According to PBEsol, Cs2PtH3F3 (Fmm2) has a static dielectric constant of 6.5.
At the PBE level, 6H-SiC (P63mc) (started as P63mc) shows a static dielectric constant of 10.5. When it is measured, the static permittivity is 9.7 (6H, 298 K).
At the PBE level, zinc-blende AlP (F-43m) shows a static dielectric constant of 10.3. Experiment gives AlP (F-43m) a static permittivity of 9.83.
At the PBEsol level, Be3HgS4 (Pm) (under 4.5 GPa pressure) shows a static dielectric constant of 9.6.